Calculated properties

HfSiO<sub>4</sub> (I4<sub>1</sub>/amd), P<sub>Si</sub>-F<sub>O</sub> associate, charge +1, spin 1/2, about Cs symmetry, nucleus: P with 3 O at 1.54 Å, part of the defect and with the most spin
functional: DD-PBE0 on HSE06 geometries
remark: this charge is never the stable one; the isotropic part lacks core polarization
isotropic ³¹P hyperfine coupling a: 2452 MHz
axial ³¹P hyperfine coupling b (A∥ = a + 2b): 176 MHz

zinc-blende GaP (F-43m), Cr<sub>Ga</sub>, charge 0, spin 3/2, about C3v symmetry, nucleus: P with 3 Ga at 2.35 to 2.38 Å and 1 Cr at 2.36 Å, 2.36 Å from the atom with the most spin, mean of 3 alike
functional: HSE
remark: the isotropic part lacks core polarization
isotropic ³¹P hyperfine coupling a: -64.9 MHz
axial ³¹P hyperfine coupling b (A∥ = a + 2b): -14.0 MHz

zinc-blende InP (F-43m), In<sub>P</sub>, charge +1, spin 3/2, about Td symmetry, nucleus: P with 4 In at 2.55 to 2.56 Å, 8.38 Å from the atom with the most spin, mean of 12 alike
functional: PBEsol on HSE06 geometries
remark: the isotropic part lacks core polarization; in a test radical the isotropic part was over 25% off the all-electron value
isotropic ³¹P hyperfine coupling a: 7.94 MHz
axial ³¹P hyperfine coupling b (A∥ = a + 2b): 1.99 MHz